First-principles data

According to r²SCAN, F4KLa (P-6, #174) has a formation energy per atom of -4.0 eV atom⁻¹.

At the HSE level, Dion–Jacobson Ba2CsO10Ta3 shows a computed band gap of 3.4 eV.

As measured, Cs2O (R-3m) has a density of 4.65 g/cm³ and a cohesive energy of 179 kcal/mol (298 K). At the r2SCAN+rVV10 level, Cs2O (I4/m, #87) shows a ρ_calc of 4.17 g/cm^3, a formation energy with respect to competing phases of 64 meV per atom and an E_coh of 2.60 eV atom⁻¹.

At the r²SCAN level, Ba2F7Y (C2/c, #15) shows a bulk modulus B_0 of 82 GPa.

At the r2SCAN+rVV10 level, Bi3SbSe6 (P21/m, #11) shows a formation energy per atom of -0.4 eV atom⁻¹.

At the r²SCAN level, La6Pd7Se3 (P4/mmm, #123) shows a bulk modulus B_0 of 83 GPa.

According to r²SCAN, Ag2O11Ta4 (C2/c, #15) has a formation energy per atom of -2.6 eV atom⁻¹.

At the r2SCAN+rVV10 level, HfPb2S4 (Pbam, #55) shows a bulk modulus B_0 of 44 GPa.

Measurements on Rh2O3 (Pbcn) find a density of 8.35 g/cm³ (high-pressure orthorhombic, X-ray density). According to r²SCAN, O3Rh2(II) has a ρ_calc of 8.31 g/cm^3, a formation energy with respect to competing phases of -33 meV per atom and an E_coh of 4.77 eV atom⁻¹.

According to HSE, Cs3KO6Te2 (P-3, #147) has a computed band gap of 4.7 eV.

At the r2SCAN+rVV10 level, Cs2F6Si (Fm-3m, #225) shows a ρ_calc of 4.02 g/cm^3, a formation energy with respect to competing phases of -84 meV per atom and an E_coh of 4.77 eV atom⁻¹.

According to fully quasi-harmonic phonons in HSE06 (with r2SCAN's k-mesh correction), CuNSZr (R-3m, #166) has a directionally averaged coefficient of linear thermal expansion at 300 K from HSE06 within the full quasiharmonic approximation of 12.8 ppm/°C.